| Formula | Space group | Case | Theory | Remark | Result |
|---|---|---|---|---|---|
| single gas-phase pair of neutral Rb and In atoms | - | spin-polarized (unrestricted), lowest state found | scalar-relativistic r2SCAN | - | number of excess majority-spin electrons at a distance of 0.7 Å 2; number of excess majority-spin electrons at a distance of 0.8 Å 2; number of excess majority-spin electrons at a distance of 0.9 Å 2; number of excess majority-spin electrons at a distance of 1 Å 2; number of excess majority-spin electrons at a distance of 1.1 Å 2; number of excess majority-spin electrons at a distance of 1.2 Å 2 |
| an intermediate of the gas-phase ligand exchange Rh(CH2CHCH2)(CO)2 + AlCl3 → RhCl(CO)2 + Al(CH2CHCH2)Cl2 | - | singlet, with both the old and the new bonds | PBE0-D3(BJ)//ωB97X-D3(BJ) | not checked against measurements | ΔH(298 K) relative to separated reactants -67.0 kJ/mol |
| freestanding (010)-oriented monoclinic Hf₀.₅Zr₀.₅O₂ (P21/c) thin film with a thickness of 6 cation layers | - | ordering: alternating Hf/Zr planes, biaxial strain: +1.5%, adsorbates: none | r2SCAN+rVV10 | not checked against measurements | surface formation energy (mean of both faces, relative to the equally strained crystal) 1.75 J m-2; energy with respect to strain-free monoclinic bulk (P21/c) 510.0 meV per cation; energy of the bulk counterpart under the same strain above the strain-free bulk P21/c phase 10.8 meV per cation; magnitude of the vacuum potential step across the slab 0.01 eV |
| free-standing α-Al₂O₃ in the corundum structure (R3̄c, (0001) slab, thickness = 8 cation layers) | - | planes indexed using lattice constants 4.8, 4.8, 13.0 Å, surface oxygen replaced by NH, 1 on each face of the 20 Å² cell | r2SCAN on r2SCAN+rVV10 geometries | not checked against measurements | surface formation energy (mean of both faces, relative to the crystal and free NH3 and H2O at 0 K) 3.23 J m-2; energy relative to the bulk α (corundum, R-3c) phase and free NH3 and H2O at 0 K 492.6 meV per cation; ΔE_rxn of the bare slab with NH₃, evolving H₂O, per O exchanged for NH (negative if exothermic) 1.602 eV |
| crystalline Cu | Fm-3m | etch reaction Cu(s) + HCl(g) + CNCH3(g) → CuCl(CNCH3)(g) + 0.5 H2(g) | RPBE//r2SCAN+rVV10 | only r2SCAN+rVV10 has a lab check's verdict | total reaction energy per atom removed -0.72 eV |
| dissociative ionization of gaseous HfI by electron impact to form Hf⁺ + I + 2 e⁻ | - | - | r2SCAN-D4//ωB97X-D3(BJ) | not checked against measurements; includes a large, rough spin-orbit shift; an atom's spin-orbit lowering may be too small | minimum energy thermochemically required for the reaction at 0 K 10.04 eV |
| amorphous Ta₂O₅ surface with an OH density of 4.7 nm⁻² | - | reaction O-H* + Ru(tmm)(CO)3 → O-Ru(CO)3(tmm·H)* (Ru(tmm)(CO)3 = tricarbonyl(trimethylenemethane)ruthenium), simulation cell cross-section 1.27 nm² | rev-vdW-DF2//r2SCAN+rVV10 | not checked against measurements; one patch of a glass that a learned potential made; the slab has a lower form | adsorbed-product state energy with respect to the isolated reactants -0.68 eV |
| tmeda adsorbed on Co(0001) | - | tmeda: tetramethylethylenediamine | optB88-vdW//rev-vdW-DF2 | the same calculation in rev-vdW-DF2 missed its lab check | adsorption energy E_ads (negative = bound) -1.58 eV; formation energy referenced to gas-phase CH₄, NH₃ and H₂ 4.13 eV |
| In-Ga-O in the amorphous phase (In:Ga at. ratio 3:1) | - | O atom (neighbours In at 2.06 Å (which has 6 O), In at 2.07 Å (6 O), In at 2.14 Å (4 O); 3.14 Å from the defect) at an O vacancy holding one H (charge 0; as H on metal; the missing O was bonded to 2 In and 1 Ga; nearest metals In at 2.0 Å, In at 2.1 Å, In at 3.4 Å, In at 3.5 Å and In at 3.7 Å) | LAK on r2SCAN geometries | not checked against measurements; a learned potential made the glass; this form is never the stable one in HSE06 | ¹⁷O isotropic hyperfine coupling constant -61.1 MHz; smallest-magnitude principal value of the ¹⁷O hyperfine tensor -46.6 MHz; principal ¹⁷O hyperfine coupling constant of intermediate magnitude -47.0 MHz; ¹⁷O hyperfine principal value (largest in magnitude) -89.8 MHz |
| indium | I4/mmm | slip by 1/2[111̄] on the (011) plane | LDA on r2SCAN geometries | not checked against measurements | unstable stacking-fault energy, also relaxed sideways 82.8 mJ/m² |
| amorphous Ga₂O₃ | - | Ga atom (bonded to 5 O; 3.16 Å from the defect) at an O vacancy holding one H (charge -1; as H on metal; the missing O was bonded to 3 Ga; nearest metals Ga at 1.6 Å, Ga at 1.6 Å, Ga at 2.1 Å, Ga at 3.3 Å and Ga at 3.4 Å) | r2SCAN | not checked against measurements; a learned potential made the glass; metals trap two of the electrons, and in HSE06 such forms are almost never as stable as charge +1; without the cell's charged background, about 0.2 eV higher per unit of positive charge; with the core hole its sign may differ | ΔEB(Ga 1s, initial state) with respect to the pristine-film Ga average 0.15 eV; initial-state Ga 1s core-level shift (CLS) from the same atom's binding energy in the pristine structure 0.04 eV |
| N_O in low-density a-InGaZnO₄ (4.75 g/cm³) | - | O site originally coordinated by Ga (1.82 Å) and two In (2.06 and 2.11 Å) | r2SCAN | a learned potential made the glass; not checked against measurements, and a related check on crystals missed; a single hole may be bound too weakly; one site in one model | effective correlation energy U 0.57 eV |
| CaPtSn | Pnma | r2SCAN structure, axes b < a < c | r2SCAN | - | Sharvin conductance per unit area through the (001) plane 0.384 ×10¹⁵ S/m²; Sharvin conductance per unit area through the (100) plane 0.272 ×10¹⁵ S/m²; Sharvin conductance per unit area through the (010) plane 0.410 ×10¹⁵ S/m²; Sharvin conductance per unit area through the (110) plane 0.375 ×10¹⁵ S/m²; Sharvin conductance per unit area through the (101) plane 0.352 ×10¹⁵ S/m²; Sharvin conductance per unit area through the (011) plane 0.423 ×10¹⁵ S/m² |
| gaseous Rh(CO)(PH3)⁺ | - | singlet, cation of: carbonyl(phosphine)rhodium | ωB97X-D3(BJ) | a ground state's spin is unsure | ZPVE 1.004 eV; lowest harmonic vibrational frequency 60 cm⁻¹; harmonic wavenumber of the highest-frequency mode 2550 cm⁻¹ |
| (112̄0)-cut slab of B4 (wurtzite, P63mc) AlN with 10 cationic layers and vacuum on both sides | - | 1 H₂O adsorbed on each surface per 27 Å² cell | one-shot HSE06 on r2SCAN+rVV10 orbitals and geometries | not checked against measurements; sensitive to the arrangement of H | shift in bulk-based ionization potential from the bare-slab value (averaged over both surfaces) 0.15 eV |
| In-Ga-Zn oxide (amorphous, 1:2:1 metal atomic ratio) | - | In atom (bonded to 5 O; to 6 O without the defect; 3.88 Å from the defect) at an O vacancy holding one H (charge +1; as H on metal; the missing O was bonded to 3 Ga; nearest metals Ga at 1.7 Å, Ga at 2.7 Å, Zn at 3.2 Å, Ga at 3.3 Å and Zn at 3.5 Å) | r2SCAN | not checked against measurements; a learned potential made the glass; without the cell's charged background, about 0.2 eV higher per unit of positive charge; with the core hole its sign may differ | ΔEB(In 1s, initial state) with respect to the pristine-film In average 0.08 eV; initial-state In 1s core-level shift (CLS) from the same atom's binding energy in the pristine structure 0.16 eV |
| Ru | P63/mmc | Ar on Ru's site at the prismatic ⟨a⟩ edge dislocation, Burgers vector 1/3⟨11-20⟩, line along [0001], glide plane (1-100), one defect per 8.5 Å of line | RPBE on PBEsol geometries | the same calculation in r2SCAN missed its lab check in other metals | defect–dislocation interaction energy, with attraction counted as positive 3.49 eV |
| an isolated pair of neutral Sb and W atoms | - | lowest electronic state found, spin-unrestricted | scalar-relativistic r2SCAN | spin-contaminated, so the true ground state's may differ | number of excess majority-spin electrons at a distance of 0.4 Å 1; number of excess majority-spin electrons at a distance of 0.45 Å 1; number of excess majority-spin electrons at a distance of 2.2 Å 3; number of excess majority-spin electrons at a distance of 2.4 Å 3 |
| vacuum-separated HfO₂ (001) slab containing 6 cation planes and constructed from the antipolar orthorhombic structure (space group Pbca) | - | indices based on a 10.0 × 5.2 × 5.0 Å unit cell, bare surfaces | r2SCAN+rVV10 | the same calculation in HSE06 missed its lab check; the k-mesh can miss a band edge | ionisation potential from the bulk valence band maximum averaged over the two faces 7.88 eV |
| gas-phase ion-pair formation e⁻ + HfH(NMe2) → HfH⁺ + NMe2⁻ + e⁻ | - | - | PBE0-D3(BJ)//ωB97X-D3(BJ) | not checked against measurements; the spin-orbit correction may lower a closed shell slightly too much | minimum energy thermochemically required for the reaction at 0 K 10.42 eV |
| zinc oxide | - | vacant O lattice site, defects of charge +2, no scattering by free electrons or holes, mean over crystal directions | HSE06 (partly with r2SCAN force constants) + T-matrix and Boltzmann transport | the same calculation in r2SCAN missed its lab check on dopants that give free carriers; the defect's scattering is probably a little low; a lower structure may have been missed; this charge state may not be the stable one | phonon thermal conductivity at room temperature and a defect density of 1 × 10¹⁷ cm⁻³ 54.1 W/mK; phonon heat conductivity for 1 × 10¹⁸ defects per cubic centimetre at room temperature 53.4 W/mK; lattice thermal conductivity at room temperature for a defect concentration of 1 × 10¹⁹ cm⁻³ 48.3 W/mK; lattice thermal conductivity (LTC) with 1 × 10^20 defects/cm^3 at room temperature 31.2 W/mK; κL at room temperature with 1 × 10²¹ defects/cm³ 12.1 W/mK |
| the gas-phase dissociative electron attachment e⁻ + Zr(MeCp) → Zr + MeCp⁻ | - | - | PBE0-D3(BJ)//ωB97X-D3(BJ) | not checked against measurements; a ground state's spin is unsure; an atom's spin-orbit lowering may be too small | minimum energy thermochemically required for the reaction at 0 K 2.80 eV |
| SiH(OSiH₃)₂–OSiH₃ + F⁻ reaction in water (Si–O cleavage, cluster model of HSQ) | - | 3 extra explicit H2O, [etchant] = 1 M, associative pathway | B3LYP-D4/C-PCM | this method missed its lab check | free-energy increase ΔG at 25 °C between the two states identified by ωB97M-V as setting the barrier 82.9 kJ/mol |
| NH₂- and NH-covered beta-phase Si₃N₄(0001) (6.0 and 6.0 per nm², respectively) | - | surface N atom (bonded to 2 H and Si, and to Al of the adsorbate; donating an H bond to N; level with the adsorbate-free surface's top heavy atom; one of 2 alike) beside the adsorbed product of the step N-AlMeCl* + NH3 → N-AlCl(NH2)* + CH4 (earlier: AlMe2Cl monomer binds at N-H and loses Me as CH4), adsorbate coverage of 0.67 per nm² | r2SCAN on r2SCAN+rVV10 geometries | the product may have lower forms | ground-state partial charge on N from Bader analysis -1.70 e; final-state Bader charge of N, including the core-hole charge -1.48 e; max–min spread in initial-state N 1s chemical shifts among like atoms 0.07 eV |